At the HSE06@PBE level, a (111)-oriented surface of magnesium osmium hydride Mg$_2$OsH$_6$ in Fm$\bar{3}$m (15.3-Å-thick slab) shows a theoretical energy gap of 4.56 eV.
According to DFT-HSE06, Ge2STe in P21/m has a theoretical energy gap of 0.56 eV.
At the r2SCAN+SOC level, ordered Sn$_{0.1}$Ge$_{0.2}$Si$_{0.7}$ in P1 shows a theoretical energy gap of 0.43 eV.
At the HSE06@PBE level, zinc-blende Si$_{0.5}$Sn$_{0.5}$ shows a theoretical energy gap of 0.92 eV.